Simulation summary

According to r²SCAN, LaAlWO6 (P312, #149) has a density of states effective mass for electrons of 1.4 m_e, a 300 K effective density of conduction-band states NC of 4.1e+19 cm^-3, an energy separation between the two lowest conduction bands of 0.58 eV, a hole effective mass of 3.8 m_e, a mdh* of 5.1 m_e and a Nv at 300 K of 2.9e+20 cm^-3.
According to r²SCAN, BiTaO4 (C2/c, #15) has a density of states effective mass for electrons of 2.6 m_e, a 300 K effective density of conduction-band states NC of 1e+20 cm^-3, an energy separation between the two lowest conduction bands of 0.91 eV, a hole effective mass of 1.2 m_e, a mdh* of 3.0 m_e and a Nv at 300 K of 1.3e+20 cm^-3.
At the r2SCAN+rVV10 level, InSnAsSe (P3m1, #156) shows a density of states effective mass for electrons of 0.15 m_e, a 300 K effective density of conduction-band states NC of 1.5e+18 cm^-3, an energy separation between the two lowest conduction bands of 1.19 eV, a hole effective mass of 0.22 m_e, a mdh* of 0.90 m_e and a Nv at 300 K of 2.2e+19 cm^-3.
At the r2SCAN+rVV10 level, C9H10N4O2 (P-1, #2) shows a density of states effective mass for electrons of 4.4 m_e, a 300 K effective density of conduction-band states NC of 2.3e+20 cm^-3, an energy separation between the two lowest conduction bands of 0.01 eV, a hole effective mass of 4.9 m_e, a mdh* of 6.1 m_e and a Nv at 300 K of 3.8e+20 cm^-3.
According to r²SCAN, ErLu2N3 (P-3m1, #164) has a density of states effective mass for electrons of 0.54 m_e, a 300 K effective density of conduction-band states NC of 1e+19 cm^-3, an energy separation between the two lowest conduction bands of 3.69 eV, a hole effective mass of 0.47 m_e, a mdh* of 1.1 m_e and a Nv at 300 K of 2.8e+19 cm^-3.
At the r2SCAN+U level, CaFe2Sb2(PO4)6 (R-3, #148) shows a density of states effective mass for electrons of 18 m_e, a 300 K effective density of conduction-band states NC of 1.9e+21 cm^-3, an energy separation to the next conduction band of the same spin of 0.00 eV, a hole effective mass of 37 m_e, a mdh* of 23 m_e and a Nv at 300 K of 2.7e+21 cm^-3.
According to r2SCAN+rVV10, CsAcMnSe3 (Cmcm, #63) has a density of states effective mass for electrons of 3.7 m_e, a 300 K effective density of conduction-band states NC of 1.8e+20 cm^-3, an energy separation to the next conduction band of the same spin of 0.09 eV, a hole effective mass of 2.8 m_e, a mdh* of 4.0 m_e and a Nv at 300 K of 2e+20 cm^-3.
According to r2SCAN+U, Ca3Fe4V6O24 (P-1, #2) has a density of states effective mass for electrons of 15 m_e, a 300 K effective density of conduction-band states NC of 1.5e+21 cm^-3, an energy separation to the next conduction band of the same spin of 0.01 eV, a hole effective mass of 20 m_e, a mdh* of 17 m_e and a Nv at 300 K of 1.7e+21 cm^-3.